r2SCAN+rVV10 gives the reaction N-H* + Mn(iPr-amd)2 → N-Mn(iPr-amd)* + HiPr-amd (first ligand exchange; iPr-amd = N,N'-diisopropylacetamidinato) on β-Si₃N₄(0001) terminated with 6.0 NH₂ and 6.0 NH groups per nm² (lateral cell area of 1.50 nm²) (remark: this method missed its lab check on barriers; a higher saddle may lie on the way) a surface reaction barrier from the adsorbed reactant, E_act of 0.44 eV, an apparent activation energy (TS relative to the separated reactants) of -0.59 eV, a reverse activation barrier measured from the adsorbed final state of 0.15 eV and an energetic span of the reaction path, desorption included (largest rise from any state to a later one) of 1.26 eV.
r2SCAN+rVV10//rev-vdW-DF2 gives HCOOH* → HCOO* + H* on Cp-precovered Rh(211) (1.7 Cp/nm²) (lateral cell area: 1.78 nm²) (remark: the same calculation in rev-vdW-DF2 missed its lab check on clean surfaces' barriers; the search may have missed a lower arrangement of the layer; the slab's lower magnetic state isn't used; the clean surface's cell may differ in width) a ΔΔE_TS (covered − clean, each vs. gas phase) of -0.03 eV.
r2SCAN+rVV10 gives Bi cluster with 2 atoms on Al(111) (putative global minimum, unreacted with the surface) (remark: this method missed its lab check) a per-atom dissociation energy of the supported cluster into isolated adatoms of -0.10 eV, an energy to remove one atom from the cluster as an isolated adatom of -0.19 eV and a cohesive energy per atom of the adsorbed cluster, including its bonding to the surface, vs. free atoms (positive = bound) of 2.75 eV.
rev-vdW-DF2 gives the reaction MoF6(g) + 2 Al(CH3)3(g) → Mo(s) + 2 AlF3(g) + 3 C2H6(g) (remark: this method missed its lab check, putting depositions too far uphill) a reaction energy (electronic) of -7.88 eV, a reaction free energy at 200 °C with each gas at 1 bar of -8.45 eV, a reaction free energy at 300 °C with each gas at 1 bar of -8.60 eV and a reaction free energy at 400 °C with each gas at 1 bar of -8.74 eV.
r2SCAN predicts that migration of the Mo interstitial in tantalum diboride (TaB₂) (No. 191) has a μ(Mo) in the lowest-energy state of 0 Bohr magnetons, a relaxation volume in the lowest-energy state of 27.9 Å^3 and a shortest Mo-B distance in the lowest-energy state of 2.01 Å.
RPBE-D3//r2SCAN+rVV10 predicts that SiF₄/GaAs(110), clean surface (molecularly adsorbed at 0.74 per nm²) (remark: the same calculation in r2SCAN+rVV10 missed its lab check) has an adsorption energy, defined as E(adsorbate/surface) − E(surface) − E(free adsorbate) of -0.25 eV.
HISS predicts that an O vacancy with added H and OH near the interface of SiO2 on Si(001) (model 2) (0.8 Å deep in Si, measured from interface 1) (remark: one site in one model; a metastable level in HSE06; a lower structure may be missing; the same calculation in HSE06 missed its lab check) has a thermodynamic transition level ε(+2/+1) relative to the Si valence band maximum of 0.47 eV.
PBE0-D3(BJ)//ωB97X-D3(BJ) predicts that the reactant complex of the gas-phase protolysis AlH(CH3)2 + CH3C(O)OH → Al(CH3C(O)O)(CH3)2 + H2 (singlet) (remark: not checked against measurements) has an enthalpy change from the free reactants at 298 K of -118.8 kJ/mol.
HSE06 gives Y_Zr–C_O in monoclinic zirconium dioxide (charge +2, spin 1/2, on the O site with 3 Zr at a mean 2.09 Å, about C1 symmetry, nucleus: Zr with 6 O at 2.04 to 2.32 Å and 1 C at 2.54 Å, 2.54 Å from the atom with the most spin) (remark: the sign means little, as η is near 1) a quadrupole interaction constant eQV_zz/h for zirconium-91 of 40.5 MHz and a ηQ of 0.97.
optB88-vdW//rev-vdW-DF2 predicts that the reaction HI* → H* + I* on Ru(0001) precovered with 1.3 cod per nm² (1.59 nm² cell, cod: 1,5-cyclooctadiene) (remark: the same calculation in rev-vdW-DF2 missed its lab check on clean surfaces' barriers; the clean surface's value is doubtful; the saddle is mainly another motion than the bond's breaking; the clean surface's cell may differ in width) has a ΔΔE_TS (covered − clean, each vs. gas phase) of 0.26 eV.
rev-vdW-DF2 on r2SCAN+rVV10 geometries gives one He atom in WO₃ glass (at the bottleneck in one periodic cell, closest contact 3.43 Å between He of the gas and O of the glass, opening centred 3.44 Å from the nearest atom of the undisturbed structure) (remark: not checked against measurements; a learned potential made the glass; its cells are open ones, with large voids; the top is approximate, as no saddle converged) an activation energy of permeability (peak of the lowest-barrier path across the glass, gas-phase reference) of -0.02 eV and a diffusion activation energy ED (maximum along the most favourable pathway through the glass, measured from the most stable site) of 0.02 eV.
r2SCAN+rVV10 predicts that a gain peak (mostly the rock of CH3 bonded to C; the higher in wavenumber of 2 such) in the infrared difference spectrum (after less before, reacting groups only, field normal to the surface, 20 cm-1 line width) of the step O-SiMe3* + [AlMe2(OiPr)]2 → O-Al2Me3(OiPr)2* + SiMe4 (earlier: SiMe3(NMe2) binds at O-H and loses NMe2 as HNMe2) on α-cristobalite SiO2(101) with 4.9 single silanols per nm² (1.6 nm² cell) (remark: such values missed their lab check in r2SCAN+rVV10; the product may have lower forms) has a ν̃_harm of 1154 1/cm.